Simulation summary

Compound  Symmetry  Theory  Computed band gap [eV]
IrTaO4  I4_1md  OFR2  1.11
MgCdZn5Te7  R3m  r²SCAN+D3(BJ)  1.69